{"compound": "amorphous In-Zn oxide (In:Zn = 2:1)", "system": "O atom (bonded to 3 In and 1 Zn at 1.94 to 2.22 Å), defect-free, quenched sample 4", "method": "HSE06 on r²SCAN geometries", "remark": "such values missed their lab check; a learned potential made the glass", "C_Q(¹⁷O) [MHz]": -2.69}
{"compound": "amorphous oxide with a metal composition of In:Ga:Zn = 3:1:1", "system": "O atom (bonded to 2 In and 1 Zn; to 3 In and 1 Zn without the defect; 2.18 Å from the defect) at an O vacancy holding one H (charge +1; as H on metal; the missing O was bonded to 2 In and 2 Zn; nearest metals Zn at 1.9 Å, Zn at 1.9 Å, In at 2.1 Å, In at 2.5 Å and Zn at 3.7 Å)", "method": "HSE06 on r²SCAN geometries", "remark": "such values missed their lab check; a learned potential made the glass; the sign means little, as η is near 1", "C_Q(¹⁷O) [MHz]": 4.62}
{"compound": "amorphous oxide with a metal composition of In:Ga:Zn = 2:1:3", "system": "O atom (bonded to 3 In and 1 Zn; 3.32 Å from the defect) at an O vacancy (charge 0; the missing O was bonded to 2 In and 1 Zn; nearest metals In at 1.7 Å, In at 2.2 Å, Zn at 2.4 Å, In at 3.0 Å and In at 3.1 Å)", "method": "LAK on r²SCAN geometries", "remark": "such values missed their lab check; a learned potential made the glass", "C_Q(¹⁷O) [MHz]": -2.88}
{"compound": "amorphous In-Zn oxide (In:Zn = 1:1)", "system": "O atom (bonded to 3 In and 1 Zn; 2.87 Å from the defect) at an O vacancy holding two H (charge +2; as one H on metal and a hydroxyl; the missing O was bonded to 3 In and 1 Zn; nearest metals Zn at 1.8 Å, In at 2.2 Å, In at 2.3 Å, In at 2.8 Å and In at 3.0 Å)", "method": "r2SCAN meta-GGA", "remark": "such values missed their lab check; a learned potential made the glass", "C_Q(¹⁷O) [MHz]": -0.88, "EFG tensor asymmetry": 0.81}
{"compound": "amorphous GaZnO_x (Ga/Zn = 1/2)", "system": "O atom (bonded to 1 Ga and 2 Zn at 1.84 to 2.12 Å), defect-free, quenched sample 4", "method": "r2SCAN meta-GGA", "remark": "such values missed their lab check; a learned potential made the glass", "C_Q(¹⁷O) [MHz]": 3.21, "EFG tensor asymmetry": 0.80}
{"compound": "amorphous GaZnO_x (Ga/Zn = 1/1)", "system": "O atom (bonded to 2 Ga and 1 Zn at 1.84 to 2.02 Å), defect-free, quenched sample 5", "method": "r2SCAN meta-GGA", "remark": "such values missed their lab check; a learned potential made the glass", "C_Q(¹⁷O) [MHz]": 5.41, "EFG tensor asymmetry": 0.35}
{"compound": "amorphous oxide with a metal composition of In:Ga:Zn = 3:2:1", "system": "O atom (bonded to 3 In and 1 Zn; 3.35 Å from the defect) at an O vacancy (charge 0; the missing O was bonded to 1 In, 1 Ga and 2 Zn; nearest metals Ga at 1.7 Å, Zn at 2.0 Å, In at 2.4 Å, Zn at 2.5 Å and Ga at 3.2 Å)", "method": "LAK on r²SCAN geometries", "remark": "such values missed their lab check; a learned potential made the glass", "C_Q(¹⁷O) [MHz]": -2.17}
{"compound": "amorphous Ga2O3 (a-Ga2O3)", "system": "O atom (bonded to 3 Ga at 1.84 to 1.98 Å), defect-free, quenched sample 6", "method": "r2SCAN meta-GGA", "remark": "such values missed their lab check; a learned potential made the glass", "C_Q(¹⁷O) [MHz]": 6.45, "EFG tensor asymmetry": 0.11}
{"compound": "amorphous In-Ga-Zn oxide (In:Ga:Zn = 5:1:6)", "system": "O atom (bonded to 2 In and 2 Zn at 1.96 to 2.19 Å), defect-free, quenched sample 5", "method": "r2SCAN meta-GGA", "remark": "such values missed their lab check; a learned potential made the glass", "C_Q(¹⁷O) [MHz]": -1.38, "EFG tensor asymmetry": 0.77}
{"compound": "amorphous oxide with a metal composition of In:Ga:Zn = 1:4:1", "system": "O atom (bonded to 1 In and 2 Ga at 1.85 to 2.04 Å), defect-free, quenched sample 3", "method": "r2SCAN meta-GGA", "remark": "such values missed their lab check; a learned potential made the glass", "C_Q(¹⁷O) [MHz]": 5.64, "EFG tensor asymmetry": 0.46}
{"compound": "amorphous InGaO_x (In/Ga = 2/1)", "system": "O atom (bonded to 3 In and 1 Ga at 1.99 to 2.21 Å), defect-free, quenched sample 4", "method": "HSE06 on r²SCAN geometries", "remark": "such values missed their lab check; a learned potential made the glass", "C_Q(¹⁷O) [MHz]": 1.61}
{"compound": "amorphous InGaO_x (In/Ga = 1/2)", "system": "O atom (bonded to 3 Ga at 1.90 to 1.93 Å), defect-free, quenched sample 5", "method": "HSE06 on r²SCAN geometries", "remark": "such values missed their lab check; a learned potential made the glass", "C_Q(¹⁷O) [MHz]": 3.97}
{"compound": "amorphous oxide with a metal composition of In:Ga:Zn = 4:1:1", "system": "O atom (bonded to 3 In; 3.39 Å from the defect) at interstitial H (charge -1; as a hydroxyl; nearest metals In at 2.6 Å, In at 2.6 Å, In at 2.7 Å, Ga at 3.1 Å and In at 3.1 Å)", "method": "LAK on r²SCAN geometries", "remark": "such values missed their lab check; a learned potential made the glass; metals trap two of the electrons, and in HSE06 such forms are almost never as stable as charge +1; includes a lasting rearrangement of the glass", "C_Q(¹⁷O) [MHz]": 4.58}
{"compound": "amorphous InZnO_x (In/Zn = 1/5)", "system": "O atom (bonded to 1 In and 3 Zn; 3.92 Å from the defect) at an O vacancy (charge 0; the missing O was bonded to 1 In and 3 Zn; nearest metals Zn at 1.7 Å, Zn at 1.9 Å, Zn at 2.0 Å, In at 2.6 Å and Zn at 3.1 Å)", "method": "LAK on r²SCAN geometries", "remark": "such values missed their lab check; a learned potential made the glass; it may ionize in a larger cell", "C_Q(¹⁷O) [MHz]": -2.01}
{"compound": "amorphous oxide with a metal composition of In:Ga:Zn = 2:1:2", "system": "O atom (bonded to 2 In and 1 Ga; 3.57 Å from the defect) at an O vacancy (charge +2; the missing O was bonded to 1 In, 1 Ga and 1 Zn; nearest metals Zn at 2.7 Å, Zn at 2.7 Å, Ga at 2.8 Å, In at 3.1 Å and Ga at 3.6 Å)", "method": "r2SCAN meta-GGA", "remark": "such values missed their lab check; a learned potential made the glass; includes a lasting rearrangement of the glass", "C_Q(¹⁷O) [MHz]": 5.70, "EFG tensor asymmetry": 0.21}
{"compound": "amorphous In-Ga oxide (In:Ga = 1:1)", "system": "O atom (bonded to 1 In and 2 Ga; 2.13 Å from the defect) at interstitial H (charge -1; as a hydroxyl; nearest metals Ga at 2.6 Å, In at 2.7 Å, In at 2.9 Å, In at 2.9 Å and Ga at 2.9 Å)", "method": "HSE06 on r²SCAN geometries", "remark": "such values missed their lab check; a learned potential made the glass; metals trap two of the electrons, and in HSE06 such forms are almost never as stable as charge +1", "C_Q(¹⁷O) [MHz]": 3.88}
{"compound": "amorphous GaZnO_x (Ga/Zn = 5/1)", "system": "O atom (bonded to 2 Ga and 1 Zn; 2.89 Å from the defect) at interstitial H (charge +1; as a hydroxyl; nearest metals Ga at 2.3 Å, Ga at 2.8 Å, Ga at 2.9 Å, Zn at 2.9 Å and Ga at 3.1 Å)", "method": "LAK on r²SCAN geometries", "remark": "such values missed their lab check; a learned potential made the glass", "C_Q(¹⁷O) [MHz]": -2.87}
{"compound": "amorphous oxide with a metal composition of In:Ga:Zn = 10:1:1", "system": "O atom (bonded to 3 In; 2.98 Å from the defect) at an O vacancy holding two H (charge +2; as one H on metal and a hydroxyl; the missing O was bonded to 3 In and 1 Ga; nearest metals Ga at 1.8 Å, In at 2.2 Å, In at 2.5 Å, In at 2.8 Å and In at 3.6 Å)", "method": "LAK on r²SCAN geometries", "remark": "such values missed their lab check; a learned potential made the glass; includes a lasting rearrangement of the glass", "C_Q(¹⁷O) [MHz]": 3.41}
{"compound": "amorphous oxide with a metal composition of In:Ga:Zn = 2:3:1", "system": "O atom (bonded to 3 In and 1 Zn; 3.70 Å from the defect) at an O vacancy holding one H (charge +1; as H on metal; the missing O was bonded to 3 In and 1 Ga; nearest metals In at 2.3 Å, In at 2.4 Å, Ga at 2.4 Å, In at 2.5 Å and Ga at 2.8 Å)", "method": "r2SCAN meta-GGA", "remark": "such values missed their lab check; a learned potential made the glass", "C_Q(¹⁷O) [MHz]": -1.37, "EFG tensor asymmetry": 0.21}
{"compound": "amorphous oxide with a metal composition of In:Ga:Zn = 2:1:1", "system": "O atom (bonded to 3 In and 1 Ga; 2.98 Å from the defect) at an O vacancy holding two H (charge 0; as two H on metals; the missing O was bonded to 3 In; nearest metals In at 1.9 Å, In at 2.1 Å, In at 2.3 Å, In at 3.1 Å and Ga at 3.4 Å)", "method": "LAK on r²SCAN geometries", "remark": "such values missed their lab check; a learned potential made the glass", "C_Q(¹⁷O) [MHz]": 1.13}
{"compound": "amorphous In-Ga oxide (In:Ga = 3:1)", "system": "O atom (bonded to 4 In at 2.14 to 2.25 Å), defect-free, quenched sample 6", "method": "r2SCAN meta-GGA", "remark": "such values missed their lab check; a learned potential made the glass", "C_Q(¹⁷O) [MHz]": -1.96, "EFG tensor asymmetry": 0.86}
{"compound": "amorphous In-Ga-Zn oxide (In:Ga:Zn = 1:2:1)", "system": "O atom (bonded to 4 In and 1 Ga at 2.10 to 2.61 Å), defect-free, quenched sample 7", "method": "r2SCAN meta-GGA", "remark": "such values missed their lab check; a learned potential made the glass", "C_Q(¹⁷O) [MHz]": 1.94, "EFG tensor asymmetry": 0.32}
{"compound": "amorphous oxide with a metal composition of In:Ga:Zn = 1:3:6", "system": "O atom (bonded to 2 Ga and 1 Zn; 3.77 Å from the defect) at an O vacancy (charge 0; the missing O was bonded to 1 Ga and 3 Zn; nearest metals Zn at 1.4 Å, Ga at 1.6 Å, Zn at 2.4 Å, Zn at 2.6 Å and Zn at 3.3 Å)", "method": "HSE06 on r²SCAN geometries", "remark": "such values missed their lab check; a learned potential made the glass; includes a lasting rearrangement of the glass", "C_Q(¹⁷O) [MHz]": 5.15}
{"compound": "amorphous InZnO_x (In/Zn = 1/3)", "system": "O atom (bonded to 2 In and 2 Zn; 3.19 Å from the defect) at an O vacancy (charge +2; the missing O was bonded to 4 Zn; nearest metals Zn at 1.8 Å, Zn at 1.9 Å, Zn at 2.0 Å, Zn at 2.1 Å and Zn at 3.0 Å)", "method": "LAK on r²SCAN geometries", "remark": "such values missed their lab check; a learned potential made the glass", "C_Q(¹⁷O) [MHz]": 1.94}
{"compound": "amorphous In-Ga-Zn oxide (In:Ga:Zn = 1:1:2)", "system": "O atom (bonded to 1 In and 2 Ga; 2.95 Å from the defect) at two interstitial H from a split H2 (charge 0; as one H on metal and a hydroxyl; the metals nearest to either H are Zn at 1.6 Å, Zn at 2.5 Å, In at 2.6 Å, In at 2.6 Å and In at 2.8 Å)", "method": "HSE06 on r²SCAN geometries", "remark": "such values missed their lab check; a learned potential made the glass", "C_Q(¹⁷O) [MHz]": 4.77}
{"compound": "amorphous InZnO_x (In/Zn = 1/2)", "system": "O atom (bonded to 4 In; 2.38 Å from the defect) at interstitial H (charge -1; as a hydroxyl; nearest metals In at 2.5 Å, In at 2.6 Å, In at 2.8 Å, In at 2.9 Å and In at 3.3 Å)", "method": "r2SCAN meta-GGA", "remark": "such values missed their lab check; a learned potential made the glass; metals trap two of the electrons, and in HSE06 such forms are almost never as stable as charge +1; includes a lasting rearrangement of the glass", "C_Q(¹⁷O) [MHz]": 1.81, "EFG tensor asymmetry": 0.36}
{"compound": "amorphous In2O3 (a-In2O3)", "system": "O atom (bonded to 4 In at 2.12 to 2.45 Å), defect-free, quenched sample 5", "method": "r2SCAN meta-GGA", "remark": "such values missed their lab check; a learned potential made the glass", "C_Q(¹⁷O) [MHz]": -3.06, "EFG tensor asymmetry": 0.62}
{"compound": "amorphous InGaZnO4 quenched at 3 K/ps", "system": "O atom (bonded to 1 Ga and 3 Zn; 3.62 Å from the defect) at interstitial H (charge -1; as a hydroxyl; nearest metals Ga at 2.4 Å, Ga at 2.4 Å, Zn at 2.6 Å, Ga at 3.2 Å and Ga at 3.3 Å)", "method": "HSE06 on r²SCAN geometries", "remark": "such values missed their lab check; a learned potential made the glass; it may ionize in a larger cell; metals trap two of the electrons, and in HSE06 such forms are almost never as stable as charge +1", "C_Q(¹⁷O) [MHz]": -3.07}
{"compound": "amorphous InGaO_x (In/Ga = 1/5)", "system": "O atom (bonded to 1 In and 2 Ga; 2.40 Å from the defect) at an O vacancy holding one H (charge -1; as H on metal; the missing O was bonded to 1 In and 2 Ga; nearest metals Ga at 1.6 Å, In at 1.7 Å, Ga at 2.2 Å, Ga at 3.3 Å and In at 3.4 Å)", "method": "HSE06 on r²SCAN geometries", "remark": "such values missed their lab check; a learned potential made the glass; metals trap two of the electrons, and in HSE06 such forms are almost never as stable as charge +1; includes a lasting rearrangement of the glass", "C_Q(¹⁷O) [MHz]": 6.17}